Calculated properties

compound & space group & system & functional & remark & surface energy [J/m²] \\
\hline
NiCu5(11-20) surface & P-3m1 & 6.3 Å film & MACE-MPA-0 (machine-learned potential) & - & 1.7 \\
Np & P4/nmm & (100) surface, 9.1 Å film & MS-B86bl & doubtful: it includes the strain energy of another functional's geometry & 2.1 \\
Sn2HgBi2(100) surface & P-1 & 8.8 Å film & PBEsol & - & 0.4 \\
SrHN(001) surface & Cmcm & 8.1 Å film & LDA & doubtful: it includes the strain energy of another functional's geometry & 0.4 \\
SnSb3(10-11) surface & R-3m & 12.3 Å film & r2SCAN & doubtful: the cells may differ in a second way, such as a distortion that only some of them made, so their differences needn't come from the stated change & 0.3 \\
Y4RuIr2(10-11) surface & R-3m & 8.1 Å film & BLYP & doubtful: it includes the strain energy of another functional's geometry & 1.1 \\
La2CoAlO6(11-20) surface & R-3 & 8.0 Å film & MACE-MPA-0 (machine-learned potential) & - & 0.8 \\
YSc2Hf3N6(010) surface & C2/m & 14.4 Å film & r2SCAN+D3(BJ)+SOC & doubtful: it includes the strain energy of another functional's geometry & 3.5 \\